Simulation summary

- Cl-for-Al substitution at the Σ5 (310)[001] STGB of θ-CuAl2, energetically preferred site, 0.91 nm² of boundary area per solute atom: DFT-r2SCAN shortest Cl-Al distance from the solute 2.43 Å, Bader charge of the Cl solute -1.07 e, Voronoi volume of the Cl solute 18.3 Å³